DFT results

Calculations on cubic FeAg3 (Pm-3m, no. 221) with WC (remark: not the ground state) yield a Θ_D (elastic) of 158.1 K.
With DFT (LDA), we obtain for tetragonal ordered Mg0.5Cd0.5Te (P4/mmm, no. 123) a Θ_D (elastic) of 233.7 K.
Calculations on rhombohedral BaPdAuGa (R3m, no. 160) with DFT-HSE06 yield a Θ_D (elastic) of 174.5 K.
Calculations on rhombohedral Li3CrO3H3 (R3, no. 146) with DFT-PBEsol yield a Θ_D (elastic) of 532.1 K.
With DFT-PBEsol, we obtain for orthorhombic TaCoIrAl5 (Pmm2, no. 25) a Θ_D (elastic) of 432.9 K.
Calculations on monoclinic Pt2NiAg3 (C2/m, no. 12) (in the unit cell of Pt2NiCu3) with DFT-PBEsol yield a Θ_D (elastic) of 380.0 K.
Calculations on trigonal Sn2BO3Br (P321, no. 150) with DFT-PBEsol yield a Θ_D (elastic) of 237.2 K.
Calculations on Ti2InGa (P4/mmm) with DFT-PBEsol yield a Θ_D (elastic) of 400.9 K.
Calculations on Bi2InSe4Cl (C2/m) with DFT-r2SCAN (remark: doubtful: it relaxed to a cell whose proportions differ from the given one's by over 8%) yield a Θ_D (elastic) of 169.4 K.
Calculations on orthorhombic Zr2TaVGe2 (Immm, no. 71) with DFT-r2SCAN yield a Θ_D (elastic) of 393.5 K.
Calculations on orthorhombic HfIrCu (Cmcm, no. 63) with DFT-r2SCAN yield a Θ_D (elastic) of 285.5 K.
Calculations on trigonal Cd3SeTe2 (P-3m1, no. 164) with DFT-r2SCAN yield a Θ_D (elastic) of 213.4 K.
With HSE03, we obtain for rhombohedral WC2 (R-3m, no. 166) a Θ_D (elastic) of 583.6 K.
Calculations on monoclinic Sc4PbAsTe2 (P2/m, no. 10) with DFT-HSE06 yield a Θ_D (elastic) of 305.1 K.
With DFT-r2SCAN, we obtain for Ta2Mn (I4/mmm) a Θ_D (elastic) of 364.8 K.
Calculations on tetragonal SrNbNO2 (P4mm, no. 99) with PET-MAD-S 1.6 (machine-learned potential) yield a Θ_D (elastic) of 460.8 K.